DFT results

With transition-state theory on r2SCAN+rVV10, we obtain for the reaction [C6H6N]* + WF6 → F* + [C6H6N]WF5* at a full inhibitor layer of aniline (bound by aniline → C6H6N* + ½ H2; 2.7 per nm²) on bare tungsten(110) (1.48 nm² slab cell, gas phase at 10 Pa) (remark: not checked against measurements; from a constrained structure, not a true saddle; with estimated vibrations) a log10 of the rate constant of the reverse reaction in s⁻¹ at 400 °C of 5.3.
With transition-state theory on r2SCAN+rVV10, we obtain for the reaction C5H9O2* → C5H9O* + O* at a full inhibitor layer of pivalic acid (bound by tBuCOOH → C5H9O2* + ½ H2; 3.4 per nm²) on bare copper(111) (A = 1.48 nm² per cell) (remark: this method missed its lab check on layers' densities and losses; other bonds change too; the products may lie far above their lowest places; with estimated vibrations) a log10 of the rate constant of the reverse reaction in s⁻¹ at 250 °C of 10.0.
With transition-state theory on optB88-vdW//r2SCAN+rVV10, we obtain for the reaction MoF6 → MoF5* + F* on Ru(0001) with 1 ML of H in fcc hollow sites (1.01 nm² slab cell, gas phase at 10 Pa) (remark: r2SCAN+rVV10 missed its lab check on sticking probabilities; another reaction may be faster; the saddle may be that of another motion) a log10 of the rate constant of the reverse reaction in s⁻¹ at 250 °C of 12.3.
With transition-state theory on optB88-vdW//r2SCAN+rVV10, we obtain for the reaction Hf(NEtMe)4 → HfC12H32N4(H)* (in which the surface's O-H bond parts, with what it took from the surface in brackets; Hf(NEtMe)4 = tetrakis(ethylmethylamido)hafnium) at a full inhibitor layer of ethanol (bound by EtOH + OH* → C2H5O* + H2O; 5.9 per nm²), less one molecule per cell, on amorphous HfO$_{2}$ film surface with an areal OH density of 6.7/nm² (1.19 nm² slab cell, gas phase at 10 Pa) (remark: not checked against measurements; a product has no bond to the surface, and might desorb; an unconfirmed saddle; one patch of a glass that a learned potential made; with estimated vibrations) a log10 of the rate constant of the reverse reaction in s⁻¹ at 250 °C of 12.7.